## Fe4IrAl5 (P4/mmm), biaxially strained by +1.6% in the (001) plane
PET-OMat-S (machine-learned potential) results
strain-induced change in total energy: 4.085 meV/atom
average in-plane stress (tensile positive): 3.191 GPa

## Ti3HfCN3 (P4/mmm), ε_[110] = +4.5%, uniaxial
GFN1-xTB (tight binding) results
strain-induced change in total energy: 18.91 meV/atom
uniaxial stress σ (positive in tension): 12.74 GPa

## YIn5AlN7 (R3m), -1% biaxial strain in the (0001) plane
PET-OMAD-S (machine-learned potential) results
strain-induced change in total energy: 2.943 meV/atom
average in-plane stress (tensile positive): -3.937 GPa

## Fe6GaTl (P4/mmm), biaxially strained by +0.75% in the (001) plane
DFT (PBEsol) results
strain-induced change in total energy: 0.553 meV/atom
average in-plane stress (tensile positive): 1.026 GPa

## body-centered cubic molybdenum, biaxially strained by -1.5% in the (111) plane
spline MEAM (force field) results
strain-induced change in total energy: 8.505 meV/atom
average in-plane stress (tensile positive): -5.798 GPa

## CBrN (Pmmn), biaxially strained by +0.8% in the (010) plane
r²SCAN+D3(BJ) results
strain-induced change in total energy: 0.304 meV/atom
average in-plane stress (tensile positive): 0.267 GPa

## Ni2SiO4 (nickel orthosilicate) (Fd-3m), biaxially strained by +2% in the (001) plane
MACE-MPA-0 (machine-learned potential) results
strain-induced change in total energy: 9.171 meV/atom
average in-plane stress (tensile positive): 7.303 GPa

## Sc2Pd2Pb (P4/mbm), biaxially strained by -3% in the (110) plane
r2SCAN meta-GGA results
strain-induced change in total energy: 17.48 meV/atom
average in-plane stress (tensile positive): -5.150 GPa

## Ta2VWN4 (P3m1), biaxially strained by -1.2% in the (0001) plane
PET-OMat-S (machine-learned potential) results
strain-induced change in total energy: 6.885 meV/atom
average in-plane stress (tensile positive): -9.315 GPa

## SrMnIrAs2 (F222), ε_[001] = -1.6%, uniaxial
SevenNet-l3i5 (machine-learned potential) results
strain-induced change in total energy: 1.032 meV/atom
uniaxial stress σ (positive in tension): -0.998 GPa

## open-framework silicon (Si24), +2.25% shear deformation between [010] and [100]
SCC-DFTB (tight binding) results
strain-induced change in total energy: 1.787 meV/atom
shear component of the stress tensor: 1.155 GPa

## In8AlGaP6Sb4 (C2), +1.5% shear deformation between [100] and [010]
DFT (PBEsol) results
strain-induced change in total energy: 0.670 meV/atom
shear component of the stress tensor: 0.517 GPa